With PBE, we obtain for the (1 0 0) surface plane of orthorhombic palladium nickel silicide (PdNiSi2) (No. 31) (film thickness 3.4 Å) a work function of 4.71 eV.